According to vdW-DF, IrO2 (space group P42/mnm) has a D(E) averaged from about 0.2 eV below to about 0.2 eV above E_F of 0.499 states/eV per atom.
According to r²SCAN, Sc2Au2Cd3 (space group R-3m) (-3.6% biaxial strain in the (0001) plane, other dimensions held) has a mean NN distance of 2.740 Å, a shortest center-to-vertex distance in the Cd coordination polyhedron of 2.748 Å and a d_max from Cd to its first coordination shell of 3.124 Å.
According to vdW-DF-cx, HfNbPtS6 (space group P3m1) has a D(E) averaged from about 0.2 eV below to about 0.2 eV above E_F of 0.275 states/eV per atom.
At the non-SCC DFTB+LJ (tight binding) level, C10H8N2 (space group P2_1/c) (+3% uniaxial strain along [001], other dimensions held) shows a computed band gap of 3.98 eV.
At the r²SCAN level, Ge2HfSiO8 (space group Pmmm) (on the lattice of Ge2TiSiO8) shows a CBM effective mass of 0.57 m0.
According to PBEsol, Nb7Ge (space group I4/mmm) has a R at 589 nm of 61.49 %, a real refractive index (589 nm) of 2.760, an extinction coefficient at 589 nm of 3.812, a real refractive index (193 nm) of 1.019 and an extinction coefficient at 193 nm of 2.710.
At the PBEsol level, Zn8S6TeSe (space group Pm) shows an optical absorption threshold at 10 per micron of 3.353 eV, a R at 589 nm of 24.18 %, a real refractive index (589 nm) of 2.932, an extinction coefficient at 589 nm of 0.081, a real refractive index (193 nm) of 2.173 and an extinction coefficient at 193 nm of 2.239.
Experimentally, Ca2SnO4 (Pbam) has a band gap of 5.05 eV. At the evGW0@r²SCAN level, Ca2SnO4 (calcium orthostannate) (space group I4/mmm) shows a computed direct gap E_g,dir of 5.668 eV.
Experimentally, HfS2 (P-3m1) has a refractive index of 2.49. At the MS-PBEl level, HfS2 (hafnium disulphide) (space group P6_3/mmc) shows an optical absorption threshold at 10 per micron of 1.633 eV, a R at 589 nm of 32.30 %, a real refractive index (589 nm) of 3.086, an extinction coefficient at 589 nm of 1.240, a real refractive index (193 nm) of 2.530 and an extinction coefficient at 193 nm of 1.743.
At the MS-PBEl level, MgIrSn2 (space group Cmcm) (+3% uniaxial strain along [001], other dimensions held) shows a D(E) averaged from about 0.2 eV below to about 0.2 eV above E_F of 0.290 states/eV per atom.
At the RPA@r²SCAN level, Na2ZrSeO6 (space group R-3) (remark: doubtful: it includes the strain energy of another functional's geometry) shows a ΔE_f of -2.00 eV/atom.
According to r²SCAN, NbWTi4Si2C8 (space group Pm) has an a-axis length of 5.790 Å, a unit cell dimension b of 3.256 Å, a cell length c of 10.59 Å, a crystal density of 5.162 g/cm^3, a mean NN distance of 1.961 Å and a β (conventional cell) of 91.31 degrees.
According to r²SCAN, ZnSiPBi (space group Cc) has a CBM effective mass of 0.38 m0.
At the EAM (force field) level, Co6Pt2FeNi (space group Amm2) shows a mean atomic volume of 11.7 Å3/atom.
At the LDA level, Ca2CuAgCoO2S2 (space group I-4m2) shows a D(E) averaged from about 0.2 eV below to about 0.2 eV above E_F of 0.473 states/eV per atom, a spin polarisation of the electronic states near the Fermi level of -73.70 % and a highest spin moment of any atom of 1.512 μ_B.
According to PBEsol, YB6 (yttrium hexaboride) (space group Pm-3m) (+1% biaxial strain in the (110) plane) has a D(E) averaged from about 0.2 eV below to about 0.2 eV above E_F of 0.123 states/eV per atom, a strain energy of 1.761 meV per atom and a mean in-plane stress (negative in compression) of 2.954 GPa.